DFT results

intermetallic VAl5 (P6322, No. 182), (10-10) face, 12.6 Å film; r2SCAN (remark: doubtful); D(E) averaged from about 0.2 eV below to about 0.2 eV above E_F: 0.390 states/eV per atom; spin polarization ratio near the Fermi energy: -1.69 %; highest spin moment of any atom: 2.508 μ_B
Ga2Al2BAs5 (R3m, No. 160), (11-20) face, 5.8 Å film; r2SCAN+rVV10; theoretical lowest direct band-gap energy E_dir: 0.216 eV
HfTi3C3N (R3m, No. 160), Bi at the Hf position (Bi_{Hf}), 1 in 4; r2SCAN; ΔE_sub: 8.47 eV
intermetallic Zr2InAl (I-4m2, No. 119); r2SCAN+D3(BJ)-ATM; formation enthalpy: -0.40 eV per atom